Calculated properties

formula  space group  case  functional  remark  result
CuInF₂Cl₂  P4mm  -  HSE06 hybrid DFT  -  calculated band gap 0.00 eV
YInB₂N₄  P2/m  -  DFT (PBEsol)  -  calculated smallest direct gap 2.267 eV
ordered Sn₀.₅Si₀.₅O₂  P2  -  MACE-MPA-0 (machine-learned potential)  -  shear modulus (Hill average) 19.12 GPa; Young's modulus (Hill average) 48.48 GPa; Poisson's ratio (Hill average) 0.268; longitudinal speed of sound in a polycrystal 3.910 km/s; transverse speed of sound in a polycrystal 2.202 km/s; elastic Debye temperature 297.1 K
CrTiCN  P4/mmm  -2% [100] uniaxial strain  DFT-LDA  not the ground state  lattice constant c 4.062 Å; density 6.013 g/cm³; mean distance to the nearest neighbour 2.031 Å; shortest distance from C to its first shell of neighbours 2.031 Å; longest distance from C to its first shell of neighbours 2.069 Å; mean transverse strain 0.522 %
NiCo₂B  Pnma  -  DFT (PBEsol)  -  density of states within about 0.4 eV of the Fermi level 1.023 states/eV per atom; spin polarisation near the Fermi level -51.96 %; largest spin moment on one atom 1.127 μB
Cd₆HgTe₇  R3m  -  DFT (PBE)  -  energy of formation -0.41 eV/atom
ordered Sc₀.₄In₀.₄Al₀.₂N  Cm  -  DFT (PBEsol)  -  shear modulus (Hill average) 119.8 GPa; Young's modulus (Hill average) 299.5 GPa; Poisson's ratio (Hill average) 0.251; longitudinal speed of sound in a polycrystal 7.627 km/s; transverse speed of sound in a polycrystal 4.399 km/s
AgSbBr₄  R3̄m  -  DFT-LDA  doubtful  density of states within about 0.2 eV of the Fermi level 0.491 states/eV per atom
ordered InP₀.₅As₀.₂₅Sb₀.₂₅  P4̄m2  (001) plane strained biaxially by -1.5%  HSE06 hybrid DFT  -  calculated band gap 0.42 eV
ordered Sn₀.₅Ge₂.₅N₄  Pm  (001) plane strained biaxially by +2.4%  DFT (PBEsol)  -  lattice constant a 8.295 Å; lattice constant b 3.212 Å; lattice constant c 8.138 Å; density 5.273 g/cm³; mean distance to the nearest neighbour 1.857 Å; shortest distance from N to its first shell of neighbours 1.806 Å
Ba₂SnTiO₆  Fm3̄m  +2% (001) biaxial strain, out-of-plane dimension fixed  PET-OMat-S+D3(BJ) (machine-learned potential)  -  lowest optical phonon at the zone centre (negative if imaginary) 112.1 cm⁻¹
SnSeTe  P3m1  -  PBE+D3(BJ)  -  density 6.648 g/cm³; mean distance to the nearest neighbour 2.897 Å; lattice constant a 4.129 Å; lattice constant c 5.503 Å; mean distance from the Sn site to its 6 nearest neighbours 2.917 Å
Zn₂InFeO₅  P6₃/mmc  -  r2SCAN meta-GGA  -  largest spin moment on one atom 4.140 μB
scheelite-type zirconium orthogermanate  -  +2.25% [001] uniaxial strain  GLLB-SC  -  mean electron mass 0.84 m_e
CeFeCoGe₂  I4̄m2  (001) plane strained biaxially by +1%  DFT (PBEsol)  -  strain normal to the (001) plane -0.875 %
Co₂NiCu  Cm  -  DFT (PBE)  doubtful: it includes the strain energy of another functional's geometry  energy of formation 0.17 eV/atom